Calculated properties

Crystal  Case  Functional  Remark  Result
3-atom cobalt cluster on the α-cristobalite SiO₂(101) surface functionalized with 4.9 Si-CH₃ groups/nm²  lowest flat-lying form  r²SCAN+rVV10  an atom lies within the surface; the flat form isn't level  minimum intra-cluster Co-Co bond length 2.27 Å; shortest adsorbate–H(surface) distance 1.75 Å; Q_Bader of the cluster 0.30 e; Hirshfeld-partitioned net spin moment on the supported cluster 5.2 Bohr magnetons; cluster–substrate binding energy excluding the relaxation of the detached cluster (positive = bound) 0.85 eV
Cu(100)-supported Co6 cluster  lowest heaped or upright form  r²SCAN+rVV10  -  minimum intra-cluster Co-Co bond length 2.27 Å; shortest adsorbate–Cu(surface) distance 2.38 Å; Q_Bader of the cluster 0.49 e; Hirshfeld-partitioned net spin moment on the supported cluster 12.2 Bohr magnetons; cluster–substrate binding energy excluding the relaxation of the detached cluster (positive = bound) 11.05 eV
clean m-HfO₂(1̄11) surface with an adsorbed Co_6 cluster  lowest heaped or upright form  r²SCAN+rVV10  -  minimum intra-cluster Co-Co bond length 2.23 Å; shortest adsorbate–O(surface) distance 1.92 Å; Q_Bader of the cluster 0.60 e; Hirshfeld-partitioned net spin moment on the supported cluster 12.1 Bohr magnetons; cluster–substrate binding energy excluding the relaxation of the detached cluster (positive = bound) 7.44 eV
3-atom Co cluster on TiN(111) terminated by a complete NH layer at the positions of the next N layer  lowest flat-lying form  r²SCAN+rVV10  an idealized termination  minimum intra-cluster Co-Co bond length 2.47 Å; shortest adsorbate–N(surface) distance 1.87 Å; Q_Bader of the cluster 1.16 e; Hirshfeld-partitioned net spin moment on the supported cluster 0.0 Bohr magnetons; cluster–substrate binding energy excluding the relaxation of the detached cluster (positive = bound) 5.94 eV